* M-phase (P21/c) ZrO2 (001) film with 6 layers of metal ions and vacuum on both sides, 2×1 lateral cell (54 Å²), no adsorbates, 1 substitutional Al at Zr sites and 1 H_i, dopants in the subsurface cation layer: PBEsol on r²SCAN+rVV10 geometries (remark: the same calculation in r2SCAN+rVV10 missed its lab check) dopant segregation energy referenced to the central layers of the film (negative values favour segregation) -0.734 eV per Al